1. CCoLa (P21/c), (001) face, 11.1 Å thick: PBEsol surface energy 1.5 J/m2
2. face-centered cubic platinum, (311) face, 7.1 Å thick: r2SCAN+SOC (remark: doubtful: it includes the strain energy of another functional's geometry) surface energy 2.0 J/m2; vs lab value: Pt (Fm-3m): mean surface energy 2.28 J/m² (solid at melting point)
3. AlGa4InSb6 (P2), neutral vacancy on the Sb sublattice (V_Sb) (next to 4 Ga), 24 atoms/cell: r2SCAN mean outward shift of the defect site's first shell of neighbours -0.073 Å, largest shift of a host atom 0.690 Å
4. Nb4O12Sr3 (Im-3), Ta on the Nb site (Ta_Nb), 1 in every 8 substituted: HSE06 substitution energy -0.5 eV
5. MgY5Sc4 (P4/mmm), (110) surface, 4.9 Å film: HISS work function 2.6 eV
6. Cu2MgP2Sr (C2/m): r2SCAN density of states within about 0.4 eV of the Fermi level 0.074 states/eV per atom
7. UO2F2, Se substituting for F in a sheet, 1 in 14: PBEsol+U (remark: doubtful: the result may have an error that comes from the set-up or the analysis) ionization energy 7.6 eV
8. Cu6GaIn (P-6m2), neutral vacancy on the Cu sublattice (V_Cu) (site 1 of 2), 24-site supercell, all Δμ = 0 relative to the elemental phases: r2SCAN formation energy 0.7 eV